Q: What does hybrid DFT (HSE06) give for hexagonal CaCo<sub>6</sub>As<sub>4</sub> (P-6m2)?
A: The DOS near E<sub>F</sub> (about ±0.4 eV) is 0.458 states/eV per atom.

Q: What does hybrid DFT (HSE06) give for a neutral selenium monovacancy (V<sub>Se</sub>) (site 2 of 2) in a sheet of Hf<sub>2</sub>S<sub>3</sub>Se (supercell of 36 atoms)?
A: The E<sub>vac</sub> − E<sub>CBM</sub> is 4.7 eV.

Task: estimate the DFT (PBEsol) result for bismuth replacing tin (Bi<sub>Sn</sub>) in tetragonal SnSi<sub>2</sub>As<sub>4</sub> (P-42m) (1-in-4 replacement).
Answer: DOS near E<sub>F</sub> (about ±0.4 eV) 0.108 states/eV per atom

Task: estimate the DFT (PBEsol) result for germanium replacing arsenic (Ge<sub>As</sub>) in orthorhombic CrAs<sub>2</sub> (Pnn2) (1-in-24 replacement).
Answer: M<sub>tot</sub> per cell 0.926 μB and largest local magnetic moment (spin contribution) 2.466 μB

Q: What does DFT (r2SCAN) give for rhombohedral Y<sub>8</sub>C<sub>3</sub>N (R-3m)?
A: The DOS near E<sub>F</sub> (about ±0.4 eV) is 0.692 states/eV per atom.

Task: estimate the r²SCAN+D3(BJ)-ATM result for trigonal ScZrN (P3m1).
Answer: DOS near E<sub>F</sub> (about ±0.4 eV) 0.693 states/eV per atom

Task: estimate the DFT (PBEsol) result for hafnium replacing tin (Hf<sub>Sn</sub>) in cubic Ti<sub>3</sub>Sn (Pm-3m) (1-in-8 replacement).
Answer: DOS near E<sub>F</sub> (about ±0.4 eV) 1.381 states/eV per atom

Q: What does r²SCAN+D4 give for a two-dimensional crystal of trigonal Mg<sub>2</sub>Al<sub>2</sub>Se<sub>3</sub>Te<sub>2</sub> (P-3m1) (number of layers: 1)?
A: The ΔH<sub>f</sub> is -1.0 eV/atom.